Simulation summary

orthorhombic MgBa₂Sb₂ (Pmmn) / DFT (r2SCAN) / ρ_calc: 4.67 g/cc / decomposition energy ΔEd (compound minus competing phases): 43 meV per atom / cohesive energy per atom: 3.30 eV/atom
Au3Tl2Te2 (C2/m) / r2SCAN+rVV10 / ρ_calc: 10.67 g/cc / cohesive energy per atom: 3.17 eV/atom / density of states at the Fermi level: 0.237 per eV per atom
orthorhombic GaGd₃O₆ (Cmc2₁) / DFT-PBE / ρ_calc: 7.48 g/cc / decomposition energy ΔEd (compound minus competing phases): -4 meV per atom / cohesive energy per atom: 6.32 eV/atom
tetragonal Nb₅Eu₂O₉ (P4/mmm) / DFT (r2SCAN) / ρ_calc: 7.33 g/cc / decomposition energy ΔEd (compound minus competing phases): 28 meV per atom / cohesive energy per atom: 6.64 eV/atom / density of states at the Fermi level: 0.17 per eV per atom
tetragonal IrNiScSi₃ (I4/mmm) / DFT (r2SCAN) / ρ_calc: 7.02 g/cc / decomposition energy ΔEd (compound minus competing phases): 36 meV per atom / cohesive energy per atom: 5.75 eV/atom / density of states at the Fermi level: 0.34 per eV per atom
trigonal Dy₂TeS₂ (P3̄m1) / DFT (r2SCAN) / ρ_calc: 6.49 g/cc / decomposition energy ΔEd (compound minus competing phases): 19 meV per atom
Ti3IrC2 (P63/mmc) / DFT (r2SCAN) / ρ_calc: 8.39 g/cc / decomposition energy ΔEd (compound minus competing phases): 71 meV per atom / cohesive energy per atom: 6.97 eV/atom / density of states at the Fermi level: 0.37 per eV per atom
Fe2NiPt (P4/mmm) / DFT (r2SCAN) / ρ_calc: 12.04 g/cc / decomposition energy ΔEd (compound minus competing phases): -14 meV per atom / cohesive energy per atom: 5.16 eV/atom / density of states at the Fermi level: 0.63 per eV per atom